DFT results

1. AlIn5P4Sb2 (space group P3m1), +0.75% uniaxial strain along [1-100]: r²SCAN average volume per atom 27.8 A^3/atom
2. hexagonal cadmium selenide, -0.8% biaxial strain in the (11-20) plane: r²SCAN E_strained − E_unstrained 0.924 meV per atom, average of the two in-plane principal stresses (tension taken as positive) -0.530 GPa
3. Nb2TaZrN4 (space group P4mm): r²SCAN volumetric mass density 9.679 g/cc, mean nearest-neighbour distance 2.214 angstrom, a 3.113 angstrom, lattice constant c 9.097 angstrom, average of the 6 shortest interatomic distances from the Zr site 2.246 angstrom
4. MnFeNiGa (space group F-43m), at 2.5 GPa: r²SCAN density of states within about 0.2 eV of the Fermi energy 0.554 states/eV per atom, mean Fermi speed 2.095 10⁵ m/s, near-E_F spin polarization 66.91 %, largest single-site spin moment (m_max) 3.147 μ_B